Calculated properties

1. InGaP2 in Cm: PET-OMat-S+D3(BJ) (machine-learned potential) formation energy -0.28 eV/atom
2. AsNb3P5Ta3 in P1, neutral Ta vacancy defect (Vac_Ta) (next to 4 As and 2 P), 48-atom cell, from the pure elements: PET-OMAD-S (machine-learned potential) formation energy 2.70 eV
3. InPdZr6 in Pm-3, Pb-on-In substitution (Pb_In), 1 in 4: r2SCAN substitution energy 0.06 eV
4. AlB2-type HfB2 in P6/mmm, Cu substituting for Hf, 1 in 8: PBEsol density of states within about 0.4 eV of the Fermi level 0.151 states/eV per atom
5. IrLa2Pd(110) in P4/mmm, 10.1 Å film: HSEsol work function 2.74 eV
6. AuC2SV4 in P-6m2, Ni-on-vanadium substitution (Ni_V) (site 2 of 2), 1 in 16: r2SCAN+rVV10 substitution energy 1.75 eV
7. Te4W3, (10-11)-oriented slab, about 14 Å thick: rev-vdW-DF2 work function 4.80 eV
8. Cu4RhTa in F-43m, Pd-on-Cu substitution (Pd_Cu), 25% Pd: PBEsol density of states within about 0.4 eV of the Fermi level 0.555 states/eV per atom